DFT results

- Mg6CrNiO8 in P4/mmm, neutral Mg vacancy (site 2 of 3), 32-atom cell: GGA-PBEsol DOS near E$_{F}$ (about ±0.4 eV) 0.214 states/eV per atom, spin polarization near E$_{F}$ 22.31 %, total spin magnetic moment of the cell 8.928 μ_B, highest spin moment of any atom 2.544 μ_B
- YZr$_{4}$N$_{4}$ in I4/m, C substituting for N, 1 in every 16 substituted: HSEsol DOS near E$_{F}$ (about ±0.4 eV) 0.275 states/eV per atom
- SrAg$_{2}$Al$_{5}$ in Immm, Mg substituting for Ag, 1 in every 8 substituted: HSE DOS near E$_{F}$ (about ±0.4 eV) 0.263 states/eV per atom
- La$_{3}$CoSn in Pm-3m: BLYP DOS near E$_{F}$ (about ±0.4 eV) 0.710 states/eV per atom